## Ba$_{2}$BiFeS$_{5}$ (No. 62)
r2SCAN results
formation energy: -1.4 eV per atom